## ordered MgP0.5As1.5 (Cmc21, No. 36)
PET-MAD-S 1.6 (machine-learned potential) results
arithmetic mean of the Voigt and Reuss shear moduli: 22.53 GPa
isotropic Young's modulus in the Voigt–Reuss–Hill (VRH) scheme: 59.40 GPa
Poisson's ratio (Hill): 0.318
longitudinal sound velocity vl (polycrystalline): 4.931 km/s
aggregate shear-wave velocity VS: 2.546 km/s
Debye temperature from elastic constants: 293.2 K

## Ta2Ag (Fmmm, No. 69)
MACE-MPA-0 (machine-learned potential) results
arithmetic mean of the Voigt and Reuss shear moduli: 57.34 GPa
isotropic Young's modulus in the Voigt–Reuss–Hill (VRH) scheme: 154.2 GPa
Poisson's ratio (Hill): 0.344
longitudinal sound velocity vl (polycrystalline): 4.106 km/s
aggregate shear-wave velocity VS: 2.000 km/s
Debye temperature from elastic constants: 254.6 K

## CaO6I2 (C2/c, No. 15)
MACE-MPA-0 (machine-learned potential) results
arithmetic mean of the Voigt and Reuss shear moduli: 10.02 GPa
isotropic Young's modulus in the Voigt–Reuss–Hill (VRH) scheme: 25.98 GPa
Poisson's ratio (Hill): 0.296
longitudinal sound velocity vl (polycrystalline): 2.839 km/s
aggregate shear-wave velocity VS: 1.527 km/s
Debye temperature from elastic constants: 198.4 K

## PtZn2Ge (P63/mmc, No. 194)
MACE-MPA-0 (machine-learned potential) results
arithmetic mean of the Voigt and Reuss shear moduli: 23.56 GPa
isotropic Young's modulus in the Voigt–Reuss–Hill (VRH) scheme: 66.22 GPa
elastic stiffness c11: 149.4 GPa
elastic stiffness c12: 127.7 GPa
elastic stiffness c13: 71.35 GPa
elastic stiffness c33: 211.5 GPa

## NbNi3Ge2 (P63/mmc, No. 194)
PET-OMat-S (machine-learned potential) results
arithmetic mean of the Voigt and Reuss shear moduli: 60.05 GPa
isotropic Young's modulus in the Voigt–Reuss–Hill (VRH) scheme: 161.9 GPa
elastic stiffness c11: 287.9 GPa
elastic stiffness c12: 161.0 GPa
elastic stiffness c13: 114.0 GPa
elastic stiffness c33: 257.1 GPa

## RbTlIn2Cl4 (P2/m)
DFT (PBEsol) results
arithmetic mean of the Voigt and Reuss shear moduli: 6.94 GPa
isotropic Young's modulus in the Voigt–Reuss–Hill (VRH) scheme: 18.83 GPa
Poisson's ratio (Hill): 0.356
longitudinal sound velocity vl (polycrystalline): 2.698 km/s
aggregate shear-wave velocity VS: 1.274 km/s

## Pt2NiCu3 (C2/m, No. 12)
PET-OMat-S (machine-learned potential) results
arithmetic mean of the Voigt and Reuss shear moduli: 68.86 GPa
isotropic Young's modulus in the Voigt–Reuss–Hill (VRH) scheme: 183.4 GPa
Poisson's ratio (Hill): 0.332
longitudinal sound velocity vl (polycrystalline): 4.484 km/s
aggregate shear-wave velocity VS: 2.251 km/s
Debye temperature from elastic constants: 319.5 K

## KRbLa2O4 (P-6m2)
MACE-MPA-0 (machine-learned potential) results
arithmetic mean of the Voigt and Reuss shear moduli: 33.08 GPa
isotropic Young's modulus in the Voigt–Reuss–Hill (VRH) scheme: 84.41 GPa
elastic stiffness c11: 147.2 GPa
elastic stiffness c12: 52.10 GPa
elastic stiffness c13: 21.04 GPa
elastic stiffness c33: 100.9 GPa

## Ga6TeSe2S3 (P3m1, No. 156)
PET-OMat-S+D3(BJ) (machine-learned potential) results
arithmetic mean of the Voigt and Reuss shear moduli: 18.90 GPa
isotropic Young's modulus in the Voigt–Reuss–Hill (VRH) scheme: 47.24 GPa
elastic stiffness c11: 93.15 GPa
elastic stiffness c12: 22.63 GPa
elastic stiffness c13: 11.16 GPa
elastic stiffness c33: 37.52 GPa

## Bi3Sb2Te2 (C2/m)
PET-OMAD-S (machine-learned potential) results
arithmetic mean of the Voigt and Reuss shear moduli: 12.09 GPa
isotropic Young's modulus in the Voigt–Reuss–Hill (VRH) scheme: 33.00 GPa
Poisson's ratio (Hill): 0.364
longitudinal sound velocity vl (polycrystalline): 2.685 km/s
aggregate shear-wave velocity VS: 1.240 km/s
Debye temperature from elastic constants: 128.4 K

## zinc-blende CdSe
r2SCAN+D3(BJ) results
arithmetic mean of the Voigt and Reuss shear moduli: 14.78 GPa
isotropic Young's modulus in the Voigt–Reuss–Hill (VRH) scheme: 40.65 GPa
energy relative to the NiAs-type phase: -103.7 meV atom⁻¹
Poisson's ratio (Hill): 0.376
longitudinal sound velocity vl (polycrystalline): 3.643 km/s
experimental value: CdSe (F-43m): Young's modulus = 53 GPa (film, on GaSb (211)B substrate, nanoindentation); CdSe (P63mc): shear modulus = 15.3 GPa, Poisson's ratio = 0.37, longitudinal speed of sound = 3.57 km/s (single crystal, low temperature, resonant Brillouin scattering)

## MgZn6Te7 (R3m, No. 160)
PET-OMat-S (machine-learned potential) results
arithmetic mean of the Voigt and Reuss shear moduli: 17.46 GPa
isotropic Young's modulus in the Voigt–Reuss–Hill (VRH) scheme: 45.62 GPa
elastic stiffness c11: 66.46 GPa
elastic stiffness c12: 27.29 GPa
elastic stiffness c13: 22.67 GPa
elastic stiffness c33: 75.56 GPa

## MgZnPt3Si (R3m)
PET-OMAD-S (machine-learned potential) results
arithmetic mean of the Voigt and Reuss shear moduli: 55.27 GPa
isotropic Young's modulus in the Voigt–Reuss–Hill (VRH) scheme: 149.4 GPa
elastic stiffness c11: 280.1 GPa
elastic stiffness c12: 118.8 GPa
elastic stiffness c13: 99.28 GPa
elastic stiffness c33: 313.2 GPa

## Ti4AlGeC2 (P-6m2, No. 187)
PET-OMat-S (machine-learned potential) results
arithmetic mean of the Voigt and Reuss shear moduli: 109.2 GPa
isotropic Young's modulus in the Voigt–Reuss–Hill (VRH) scheme: 261.3 GPa
elastic stiffness c11: 288.6 GPa
elastic stiffness c12: 81.91 GPa
elastic stiffness c13: 62.64 GPa
elastic stiffness c33: 298.8 GPa

## NpPt2Ge2 (I4/mmm, No. 139)
MACE-MPA-0 (machine-learned potential) results
remark: not the ground state
arithmetic mean of the Voigt and Reuss shear moduli: 25.47 GPa
isotropic Young's modulus in the Voigt–Reuss–Hill (VRH) scheme: 71.35 GPa
elastic stiffness c11: 138.4 GPa
elastic stiffness c12: 90.02 GPa
elastic stiffness c13: 121.0 GPa
elastic stiffness c33: 189.3 GPa

## MnPd4Ag (P-1, No. 2)
MACE-MPA-0 (machine-learned potential) results
arithmetic mean of the Voigt and Reuss shear moduli: 45.92 GPa
isotropic Young's modulus in the Voigt–Reuss–Hill (VRH) scheme: 123.7 GPa
maximum phonon frequency at Γ (simulation cell): 198.1 1/cm
Poisson's ratio (Hill): 0.347
longitudinal sound velocity vl (polycrystalline): 4.357 km/s
aggregate shear-wave velocity VS: 2.109 km/s